Simulation summary

PBE+D3(BJ) gives HfZrNbS6 (P3m1) (-2.4% biaxial strain in the (0001) plane) a lattice constant a of 3.436 Å, a lattice constant c of 17.29 Å, a density of 5.214 g/cm³, a mean distance to the nearest neighbour of 2.503 Å, a shortest distance from S to its first shell of neighbours of 2.487 Å and a longest distance from S to its first shell of neighbours of 2.521 Å.

PBE predicts that TiCrN2 (P3m1, #156) (uniaxial [0001] strain of -0.75%) has a lattice constant a of 3.231 Å, a lattice constant c of 5.072 Å, a density of 4.630 g/cm³, a mean distance to the nearest neighbour of 1.948 Å, a shortest distance from Ti to its first shell of neighbours of 1.975 Å and a longest distance from Ti to its first shell of neighbours of 1.977 Å.

PBEsol predicts that Zr3CN2 (Immm, #71) has a lattice constant a of 3.244 Å, a lattice constant b of 4.581 Å, a lattice constant c of 9.736 Å, a density of 7.201 g/cm³, a mean distance to the nearest neighbour of 2.285 Å and a shortest distance from N to its first shell of neighbours of 2.286 Å.

PBE predicts that Ni2SnP (Pnma, #62) has a lattice constant a of 13.04 Å, a lattice constant b of 3.574 Å and a lattice constant c of 5.087 Å.

PBEsol predicts that HfZr3N4 (P-3m1) (at 4 GPa) has a lattice constant a of 3.138 Å, a lattice constant c of 21.61 Å, a density of 9.159 g/cm³, a mean distance to the nearest neighbour of 2.255 Å, a shortest distance from Hf to its first shell of neighbours of 2.242 Å and a longest distance from Hf to its first shell of neighbours of 2.243 Å.

PBEsol predicts that MgFe2O4 (I41/amd, #141) has a lattice constant a of 5.908 Å, a lattice constant c of 8.593 Å, a density of 4.429 g/cm³, a mean distance to the nearest neighbour of 1.990 Å, a shortest distance from O to its first shell of neighbours of 1.984 Å and a longest distance from O to its first shell of neighbours of 2.055 Å. When MgFe2O4 (spinel, Fd-3m) is measured, the density is 4.52 g/cm³ (given as specific gravity).

PBE+U gives RbK2MnF7 (P4/mbm) a lattice constant a of 8.031 Å and a lattice constant c of 5.774 Å.

PBEsol gives Cu2HgSiSe4 (I-4, #82) (under 2 GPa) a lattice constant a of 5.555 Å, a lattice constant c of 11.15 Å, a density of 6.480 g/cm³, a mean distance to the nearest neighbour of 2.361 Å, a shortest distance from Se to its first shell of neighbours of 2.307 Å and a longest distance from Se to its first shell of neighbours of 2.612 Å. Measurements on Cu2HgSiSe4 (wurtz-stannite, Pmn21) at ambient pressure find a density of 6.248 g/cm³ (300 K, X-ray).

PBE predicts that CoPd2Ni3 (Amm2, #38) ((001) plane strained biaxially by -1.2%) has a lattice constant a of 3.707 Å, a lattice constant b of 3.703 Å, a lattice constant c of 10.84 Å, a density of 10.00 g/cm³, a mean distance to the nearest neighbour of 2.502 Å and a shortest distance from Pd to its first shell of neighbours of 2.620 Å.

PBE gives Tm2FeCo3Ge4 (P-4m2, #115) a lattice constant a of 3.960 Å and a lattice constant c of 9.976 Å.

PBE gives PtPdSi2 (Pmn21) (+1% uniaxial strain along [010]) a lattice constant a of 3.546 Å, a lattice constant b of 5.690 Å, a lattice constant c of 6.054 Å, a density of 9.725 g/cm³, a mean distance to the nearest neighbour of 2.452 Å and a shortest distance from Si to its first shell of neighbours of 2.442 Å.

PBEsol gives CdZn4S5 (R3m) (-2.4% biaxial strain in the (0001) plane) a lattice constant a of 3.751 Å, a lattice constant c of 48.34 Å, a density of 4.520 g/cm³, a mean distance to the nearest neighbour of 2.322 Å, a shortest distance from Cd to its first shell of neighbours of 2.458 Å and a longest distance from Cd to its first shell of neighbours of 2.494 Å.